Simulation summary

At the optB88-vdW level, high-temperature La2WO6 (-2.25% biaxial strain in the (001) plane) shows a harmonic average of the effective mass of holes over crystal directions of 2.585 m₀, a strain-induced change in total energy of 10.05 meV/atom and a mean in-plane stress (negative in compression) of -4.817 GPa.
According to TM, Ni3AuSn2Sb (Cm) (remark: doubtful: it includes the strain energy of another functional's geometry) has a formation energy of -0.24 eV per atom.
At the CAM-B3LYP level, CdIn2SnAs3P (Cc) (remark: doubtful: it includes the strain energy of another functional's geometry) shows a relative energy vs. the Cm ordering with 67% heteroatomic pairs of 19.01 meV/atom.
According to r2SCAN, Zr6NiGe2 (P-62m) has a calculated energy gap of 0.00 eV.
At the r2SCAN level, Sc4RhCo2Hg (R-3m) (+2.4% biaxial strain in the (0001) plane) (remark: doubtful) shows a strain-induced change in total energy of 11.12 meV/atom and a mean in-plane stress (negative in compression) of 4.203 GPa.
According to r2SCAN, YFe2Al2 (I4/mmm) (spins ferromagnetic) has a calculated energy gap of 0.00 eV.
According to LDA, TiCo2NiSi5 (P3m1) has a N(E) within ~0.2 eV of EF of 0.425 states/eV per atom.
At the MACE-MPA-0 (machine-learned potential) level, In3Te2S2 (C2/m) shows a polycrystalline shear modulus in the Voigt-Reuss-Hill approximation of 9.90 GPa, a polycrystalline Young's modulus (Hill) of 26.98 GPa, a Poisson's ratio (Voigt–Reuss–Hill average) of 0.363, a longitudinal sound speed in the polycrystalline material of 2.938 km/s, a transverse elastic wave velocity in the polycrystal of 1.363 km/s and a θD from elastic constants of 147.8 K.
At the PBEsol level, MoCo3 (P-6m2) shows a N(E) within ~0.2 eV of EF of 1.127 states/eV per atom, an average electron speed at the Fermi level of 2.917 10⁵ m/s, a spin polarization near the Fermi level of -25.39 %, a maximum site-projected spin moment of 1.620 μ_B, a MCA energy (positive for easy-axis anisotropy) of 0.081 meV/atom and an E_MCA/V (easy axis positive) of 1.112 MJ/m³.
According to PBEsol, ScNiO3 (Pnma) (spins alternating (110) planes) has a maximum site-projected spin moment of 0.002 μ_B and a total energy relative to the FM-initialised calculation of 21.06 meV per Ni atom.
According to HSE06, TaIr3Al2 (P63/mmc) has a N(E) within ~0.4 eV of EF of 0.329 states/eV per atom.
According to PBEsol, LuCo2In (Pmma) has a N(E) within ~0.2 eV of EF of 1.292 states/eV per atom, a spin polarization near the Fermi level of -55.67 % and a maximum site-projected spin moment of 1.325 μ_B.
According to r2SCAN, Pt3AuGa4 (P4/mmm) has a formation energy of -0.37 eV per atom.
According to r²SCANh, MgCdCoAs2O8 (P1) (+1.6% biaxial strain in the (001) plane) has a calculated energy gap of 2.68 eV.
According to optB86b-vdW, C6H14N2Te10 (P-1) (remark: doubtful) has a harmonic average of the effective mass of holes over crystal directions of 1.219 m₀.
At the r²SCAN-L level, Mn5Co (P-62m) shows a reflectivity at 589 nm of 72.83 %, a 589 nm refractive index of 4.893, an Im(ñ) at 589 nm of 6.107, a 193 nm refractive index of 1.028 and an Im(ñ) at 193 nm of 1.972.
According to PBEsol, NiCu6Al (P4/mmm) has a formation energy of -0.10 eV per atom.
At the B3LYP level, CaC2 (I4/mmm) (+4.5% biaxial strain in the (001) plane, other dimensions held) shows a calculated direct gap Eg,dir of 4.403 eV.
At the PET-OMat-S (machine-learned potential) level, In3Al3Sb4As2 (P3m1) (remark: without LO-TO splitting) shows a highest phonon wavenumber at q = 0 (without LO–TO splitting) of 344 cm⁻¹.
According to r²SCAN0, In3Ga4P6As (R3m) has a calculated direct gap Eg,dir of 2.415 eV.
According to r2SCAN, GdO2 (P42/mnm) has a calculated energy gap of 0.00 eV.
At the HISS level, CoPt7 (Fm-3m) (-2% biaxial strain in the (001) plane) (remark: doubtful) shows a net spin moment of 0.63 μB per atom.
At the HSE06+BSE level, CH3Cl (Cmc21) (at 3 GPa) shows a binding energy of the first direct exciton of 2.284 eV, a spectral position of the lowest-energy bright exciton of 6.594 eV and a real part of the complex refractive index at 589 nm with excitonic effects of 1.789.
At the HSE06 level, MgVO3 (Cmcm) (+1.6% biaxial strain in the (100) plane) shows a net spin moment of 0.20 μB per atom.